Computed values

LAK predicts that P4S5 (P21/m) (+5.4% shear strain between [100] and [010]) has an electron effective mass of 0.85 m_e.

PBE gives zircon-type ScPO4 (I41/amd) (-0.75% uniaxial strain along [110]) (remark: doubtful) an electron effective mass of 2.46 m_e.

SCAN predicts that Sr₂AlTaO₆ (P4/mmm, tetragonal) (remark: doubtful) has an electron effective mass of 0.43 m_e.

PBEsol predicts that PbMgSSe (Pmm2, orthorhombic) has an electron effective mass of 0.43 m_e.